{"formula": "the reaction Al(C2H5)2* + NiCl2* → Al(C2H5)2Cl* + NiCl* on Al/Ni-terminated NiAl(110)", "xc": "RPBE//rev-vdW-DF2", "remark": "this method puts whole depositions too far uphill", "reaction energy E_rxn, non-interacting separate adsorbates [eV]": 0.01}
{"formula": "hydroxylated ZrO2(-111) in the monoclinic phase, with 4.5 bridging OH/nm²", "case": "reaction Ru(chd)(CO)3 → Ru(chd)(CO)2* + CO (Ru(chd)(CO)3 = tricarbonyl(1,3-cyclohexadiene)ruthenium), 1.33 nm² cell", "xc": "r2SCAN+rVV10", "remark": "not checked against measurements", "reaction energy from the separated reactants to the adsorbed products [eV]": -0.08, "reaction energy from the separated reactants to the separated products [eV]": 0.29, "energy cost of desorbing the volatile by-product [eV]": 0.37}
{"formula": "W(110) with 0.9 F/nm² on the terrace", "case": "etch step *WF + *F → WF2(g) (the W is an adatom, and takes F from the terrace), 1.13 nm² cell", "xc": "RPBE//r2SCAN+rVV10", "remark": "not checked against measurements; its electronic state is in doubt", "energy of reaction with the products at infinite separation [eV]": 5.13, "energy of the desorbed gaseous product relative to its adsorbed state [eV]": 5.22}
{"formula": "the reaction Al(CH3)2Cl* + TiCl4* → Al(CH3)2Cl2* + TiCl3* on Al-terminated γ-TiAl(110)", "xc": "r2SCAN+rVV10//rev-vdW-DF2", "remark": "this method puts whole depositions too far uphill; the energy of spin polarization is rev-vdW-DF2's; the slab's lower magnetic state isn't used", "reaction energy E_rxn, non-interacting separate adsorbates [eV]": 0.67}
{"formula": "Si0.5Ge0.5(100)-(2×1), with one H on each dimer atom", "case": "etch step (*Si)Si(OH)3 + H2O(g) + H2O(g) → *SiH + H2O(g) + Si(OH)4(g) (H2O breaking the last Si-Si back bond, with a second H2O as the proton's relay; once the site has reacted with 2 H2O), at the Si that starts bonded to O at 1.63, O at 1.64, O at 1.65 and Si at 2.36 Å, whose 2.36 Å bond breaks, 1.22 nm² cell", "xc": "HSE06-D3(BJ)//r2SCAN+rVV10 with a ωB97M-V cluster correction", "remark": "not checked against measurements; may include the relief of strain in an etched pit; one random arrangement of the alloy", "reaction energy from separated reactants to separated products [eV]": -1.14, "energy of reaction from infinitely separated reactants to surface-bound products prior to desorption [eV]": -1.94, "product desorption energy (total for both gas molecules) [eV]": 0.79}
{"formula": "NH_ads + O_ads -> OH_ads + N_ads on Mo3Si(110) (Si-terminated)", "xc": "optB88-vdW//rev-vdW-DF2", "remark": "not checked against measurements", "reaction energy E_rxn, non-interacting separate adsorbates [eV]": 0.72}
{"formula": "the reaction AlH(CH3)2F* + RuF4* → Ru(CH3)F4* + AlH(CH3)F* on Al-terminated RuAl(100)", "xc": "RPBE//rev-vdW-DF2", "remark": "this method puts whole depositions too far uphill", "reaction energy E_rxn, non-interacting separate adsorbates [eV]": 0.08}
{"formula": "the reaction O2* → 2 O* on Rh(111) precovered with 4.0 Cl per nm²", "case": "1.01 nm² cell", "xc": "RPBE//rev-vdW-DF2", "remark": "not checked against measurements", "reaction energy E_rxn, non-interacting separate adsorbates [eV]": -2.04}
{"formula": "non-crystalline SiC hydrogenated to 42 at.% H (cell formula Si40C44H60)", "case": "reaction Si-C + H2O → Si-OH + H-C of one molecule with one Si-C bond, at one 1.92 Å bond picked for a low transition state, with the attacked Si bonded to 1 H and 3 C, and the leaving C to 4 Si at angles of 82°, 110° and 130° to the bond", "xc": "r2SCAN on r2SCAN+rVV10 geometries", "remark": "the same calculation in r2SCAN+rVV10 missed its lab check on reaction energies; the glass is a bond-switching model", "ΔEr with respect to the isolated gas molecule and the empty glass host (exothermic if < 0) [eV]": -0.93}
{"formula": "a-SiO2 with an OH site density of 4.1 sites/nm²", "case": "reaction O-H* + acetone → O-(acetone·H)*, 1.45 nm² cell", "xc": "rev-vdW-DF2//r2SCAN+rVV10", "remark": "not checked against measurements; one patch of a glass that a learned potential made; the slab has a lower form", "E(adsorbed products) − E(separated reactants), with the surface annealed [eV]": -0.50}
{"formula": "*CCF2 → *CCF + *F over Ir(111)", "xc": "r2SCAN+rVV10//rev-vdW-DF2", "remark": "not checked against measurements", "reaction energy E_rxn, non-interacting separate adsorbates [eV]": 0.74}
{"formula": "the reaction SiHBr3* → SiHBr2* + Br* on Si-terminated hexagonal MoSi2(10-11)", "xc": "RPBE//rev-vdW-DF2", "remark": "not checked against measurements; the surface itself rearranges", "reaction energy E_rxn, non-interacting separate adsorbates [eV]": -0.45}
{"formula": "the reaction MoO2(NH2)Cl* → MoO2(HCl)(NH)* on Mo/N-terminated β-Mo2N(001)", "xc": "RPBE//rev-vdW-DF2", "remark": "this method puts whole depositions too far uphill", "reaction energy E_rxn, non-interacting separate adsorbates [eV]": 2.37}
{"formula": "decomposition of adsorbed CH2NH to adsorbed CH2 and adsorbed NH on the Cu(111) surface", "xc": "optB88-vdW//rev-vdW-DF2", "remark": "not checked against measurements", "reaction energy E_rxn, non-interacting separate adsorbates [eV]": 0.93}
{"formula": "Si(100)-(2×1), with one H on each dimer atom", "case": "etch step (*Si)2SiH2 → the surface without it + SiH2(g) (SiH2 leaving; once the site has reacted with 1 H2), 1.18 nm² cell", "xc": "RPBE//r2SCAN+rVV10", "remark": "r2SCAN+rVV10 missed its lab check on desorption", "reaction energy (products separated) [eV]": 3.87}
{"formula": "the reaction (Cp)* → CHCHCHCHCH* on Si-terminated PtSi(011) (axes b < a < c)", "xc": "rev-vdW-DF2", "remark": "not checked against measurements", "reaction energy E_rxn, non-interacting separate adsorbates [eV]": 0.30}
{"formula": "decomposition of *CCCC to *CCC and *C over IrSi(011) with Si termination (axis convention b < a < c)", "xc": "optB88-vdW//rev-vdW-DF2", "remark": "not checked against measurements", "reaction energy E_rxn, non-interacting separate adsorbates [eV]": 1.21}
{"formula": "TiBr4 + AlCl3 → AlBrCl3 + TiBr3 reaction with all species adsorbed on Al-terminated Al3Ti(110)", "xc": "RPBE//rev-vdW-DF2", "remark": "this method puts whole depositions too far uphill; the program warned about an electronic state", "reaction energy E_rxn, non-interacting separate adsorbates [eV]": 0.62}
{"formula": "bare molybdenum(110)", "case": "reaction Mo(NtBu)2(NMe2)2 → Mo(NtBu)2(NMe2)* + NMe2* (Mo(NtBu)2(NMe2)2 = bis(tert-butylimido)bis(dimethylamido)molybdenum) at a full inhibitor layer of ethanol (bound by EtOH → C2H5O* + ½ H2; 5.9 per nm²), 1.54 nm² cell", "xc": "optB88-vdW//r2SCAN+rVV10", "remark": "not checked against measurements; a product has no bond to the surface, and might desorb; the inhibitors move aside, over an unknown barrier", "reaction energy from the separated reactants to the adsorbed products [eV]": 0.64}
{"formula": "elementary step cyclo[CH(SiCl)CHCHCHCH]* → C5H5* + SiCl* on TiSi(210) (Si termination, cell axes b < c < a)", "xc": "RPBE//rev-vdW-DF2", "remark": "not checked against measurements", "reaction energy E_rxn, non-interacting separate adsorbates [eV]": -0.16}
{"formula": "reaction Ru(cymene)(chd)* → Ru(cyclo[C(CH(CH3)2)CHCHC(CH2)CHCH])(chd)* + H* on Ru(0001)", "case": "chd: 1,3-cyclohexadiene, cymene: p-cymene", "xc": "optB88-vdW//rev-vdW-DF2", "remark": "this method puts whole depositions too far uphill", "reaction energy E_rxn, non-interacting separate adsorbates [eV]": -2.61}
{"formula": "*Al(C2H5)2 + *CoCl2 → *Al(C2H5)2Cl + *CoCl on the mixed Al/Co-terminated CoAl(110) surface", "xc": "rev-vdW-DF2", "remark": "this method puts whole depositions too far uphill; the program warned about an electronic state", "reaction energy E_rxn, non-interacting separate adsorbates [eV]": -0.22}
{"formula": "native cobalt oxide, modelled as wurtzite CoO(0001) with 5.7 bridging OH/nm²", "case": "reaction [C2H3O2]* + Hf(NMe2)4 → NMe2* + [C2H3O2]Hf(NMe2)3* (Hf(NMe2)4 = tetrakis(dimethylamido)hafnium) at a full inhibitor layer of acetic acid (bound by AcOH + OH* → C2H3O2* + H2O; 5.7 per nm²), less one molecule per cell,, 1.40 nm² cell", "xc": "HSE06-D3(BJ)//r2SCAN+rVV10", "remark": "not checked against measurements; other bonds change too", "reaction energy from the separated reactants to the adsorbed products [eV]": 0.11}
{"formula": "reaction tmeda* → CH3N(CH3)CH2CHN(CH3)CH3* + H* on Si-terminated NiSi2(111)", "case": "tmeda: tetramethylethylenediamine", "xc": "optB88-vdW//rev-vdW-DF2", "remark": "not checked against measurements", "reaction energy E_rxn, non-interacting separate adsorbates [eV]": 0.18}